| Crystal | Space group | Case | Method | Remark | Result |
|---|---|---|---|---|---|
| isoferroplatinum (FePt3) | - | (001) biaxial strain, ε = -1.6% | PET-OMat-S (machine-learned potential) | not the ground state; without LO-TO splitting | top zone-centre optical mode 190 cm⁻¹ |
| Pb4GeSe2Te3 | R3m | - | PET-OMat-S (machine-learned potential) | - | atomic volume 31.7 Å3/atom |
| La2Ag2Al | Immm, no. 71 | using the Ca2Ag2Al cell parameters | PBEsol+SOC | - | electronic density of states near the Fermi level (within about 0.2 eV) 1.015 states/eV per atom |
| Sc3As2Bi | P-3m1, no. 164 | - | MACE-MPA-0 (machine-learned potential) | - | lowest zone-centre optic mode frequency (negative when imaginary) 79.63 cm⁻¹ |